Calculated properties

crystal  symmetry  theory  remark  CBM effective mass [m_e]
SnSiS2Se2  C2  WC  doubtful  0.85
InGeAsS  P3m1  PBEsol+D3(BJ)  doubtful  0.17
LiSbF6  Fm-3m  r²SCAN  -  0.99
hafnium germanate (HfGeO4)  C2/m  r²SCAN  -  0.48
Li2GaBTe4  I-4  r²SCAN  -  0.57
In5P4Sb  I-4m2  r²SCAN  -  0.05
Fr2AgBiBr2Cl4  I4/mmm  r2SCAN+D3(BJ)-ATM  -  0.35
Li2YGaTe4  I-4  HSE  -  0.56